Computed values

[r2SCAN+rVV10] AgBiP2Se6 in R-3: rms vibrational amplitude of silver in the c direction at 298 K = 0.331 Å, Ag RMS displacement ⊥ c at 298 K = 0.225 Å, rms vibrational amplitude of bismuth in the c direction at 298 K = 0.203 Å, Bi RMS displacement ⊥ c at 298 K = 0.119 Å, rms vibrational amplitude of phosphorus in the c direction at 298 K = 0.178 Å, P RMS displacement ⊥ c at 298 K = 0.116 Å
[r2SCAN meta-GGA] Ba2MgC6O6N6 in R-3: rms vibrational amplitude of oxygen in the c direction at 298 K = 0.117 Å, O RMS displacement ⊥ c at 298 K = 0.085 Å, rms vibrational amplitude of nitrogen in the c direction at 298 K = 0.124 Å, N RMS displacement ⊥ c at 298 K = 0.078 Å
[r2SCAN+rVV10] MnPd2O6 in P-31m: rms vibrational amplitude of manganese in the c direction at 298 K = 0.091 Å, Mn RMS displacement ⊥ c at 298 K = 0.054 Å, rms vibrational amplitude of palladium in the c direction at 298 K = 0.087 Å, Pd RMS displacement ⊥ c at 298 K = 0.050 Å, rms vibrational amplitude of oxygen in the c direction at 298 K = 0.092 Å, O RMS displacement ⊥ c at 298 K = 0.069 Å
[r2SCAN+rVV10] CaSnI4 in C2/m: rms displacement of Ca along the a axis at 298 K = 0.168 Å, b-axis RMS displacement of Ca at 298 K = 0.133 Å, rms vibrational amplitude of calcium in the c direction at 298 K = 0.141 Å, rms displacement of Sn along the a axis at 298 K = 0.169 Å, b-axis RMS displacement of Sn at 298 K = 0.139 Å, rms vibrational amplitude of tin in the c direction at 298 K = 0.146 Å
[r2SCAN meta-GGA] C14 YMg2: rms vibrational amplitude of yttrium in the c direction at 298 K = 0.109 Å, Y RMS displacement ⊥ c at 298 K = 0.112 Å, rms vibrational amplitude of magnesium in the c direction at 298 K = 0.110 Å, Mg RMS displacement ⊥ c at 298 K = 0.110 Å
[r2SCAN meta-GGA] K2PbCu(NO2)6 in Fmmm: rms displacement of O along the a axis at 298 K = 0.167 Å, b-axis RMS displacement of O at 298 K = 0.163 Å, rms vibrational amplitude of oxygen in the c direction at 298 K = 0.182 Å
[r2SCAN+rVV10] Ba2MgAs2 in Cmc2_1: rms displacement of Ba along the a axis at 298 K = 0.103 Å, b-axis RMS displacement of Ba at 298 K = 0.111 Å, rms vibrational amplitude of barium in the c direction at 298 K = 0.110 Å, rms displacement of Mg along the a axis at 298 K = 0.098 Å, b-axis RMS displacement of Mg at 298 K = 0.112 Å, rms vibrational amplitude of magnesium in the c direction at 298 K = 0.120 Å
[r2SCAN meta-GGA] CaLaAlO4 in I4mm: rms vibrational amplitude of oxygen in the c direction at 298 K = 0.082 Å, O RMS displacement ⊥ c at 298 K = 0.083 Å
[r2SCAN+U] BaMn(CO3)F2 in P6_3/m: rms vibrational amplitude of barium in the c direction at 298 K = 0.094 Å, Ba RMS displacement ⊥ c at 298 K = 0.105 Å, rms vibrational amplitude of manganese in the c direction at 298 K = 0.094 Å, Mn RMS displacement ⊥ c at 298 K = 0.106 Å, rms vibrational amplitude of carbon in the c direction at 298 K = 0.102 Å, C RMS displacement ⊥ c at 298 K = 0.085 Å
[r2SCAN+U] Sr8V6O19 in C2: rms displacement of O along the a axis at 298 K = 0.087 Å, b-axis RMS displacement of O at 298 K = 0.093 Å, rms vibrational amplitude of oxygen in the c direction at 298 K = 0.087 Å
[r2SCAN meta-GGA] Nb3S4 in P6_3/m: rms vibrational amplitude of niobium in the c direction at 298 K = 0.087 Å, Nb RMS displacement ⊥ c at 298 K = 0.066 Å, rms vibrational amplitude of sulfur in the c direction at 298 K = 0.074 Å, S RMS displacement ⊥ c at 298 K = 0.075 Å
[r2SCAN meta-GGA] Na2PdSe2 in Cmc2_1: rms displacement of Se along the a axis at 298 K = 0.101 Å, b-axis RMS displacement of Se at 298 K = 0.123 Å, rms vibrational amplitude of selenium in the c direction at 298 K = 0.112 Å